First-principles data

We ran LAK on Ga5ScN6 (space group Pmm2) and found that its electron effective mass m* is 0.25 m0. When CaI6Li2Mg (space group R3) is calculated with DFT (PBEsol), the hole conductivity effective mass (directional harmonic mean) is 0.697 m0. When HfMo3N6W2 (space group P3m1) is calculated with MACE-MPA-0 (machine-learned potential), the frequency of the lowest Γ-point optical mode (negative values denote imaginary frequencies) is 61.35 cm⁻¹. When Cd2GaLiTe4 (space group I-42m) (on the lattice of LiCd2InTe4) is calculated with r2SCAN meta-GGA, the elastic stiffness constant C33 is 43.16 GPa, the elastic stiffness constant C44 is 20.21 GPa, the Poisson's ratio (Hill) is 0.278, the polycrystalline longitudinal sound velocity is 3.099 km/s, the transverse wave speed cT in a polycrystalline solid is 1.718 km/s and the ΘD (elastic) is 175.7 K.